First-principles data

wurtzite GaN [P63mc], Pt on Ga's site, charge +2, spin 1/2, about Cs symmetry, nucleus: Ga with 4 N at 1.92 to 1.97 Å, 3.29 Å from the atom with the most spin, mean of 2 alike
functional: HSE06 hybrid DFT
remark: rough, as it's sensitive to the k-mesh; the isotropic part lacks core polarization
⁶⁹Ga isotropic hyperfine coupling: -14.0 MHz
b(⁶⁹Ga) (axial hf term, A∥ = a + 2b): 4.09 MHz

β-Ga2O3 [C2/m], Be on Ga's site next to Li on Ga's site, charge 0, spin 1/2, on the Ga site with 4 O at a mean 1.84 Å and the Ga site with 4 O at a mean 1.84 Å, about C1 symmetry, nucleus: Ga with 6 O at 1.94 to 2.08 Å, 1.96 Å from the atom with the most spin
functional: r2SCAN on HSE06 geometries
remark: the isotropic part lacks core polarization; in a test radical the isotropic part was over 25% off the all-electron value
⁶⁹Ga isotropic hyperfine coupling: -61.4 MHz
b(⁶⁹Ga) (axial hf term, A∥ = a + 2b): 0.51 MHz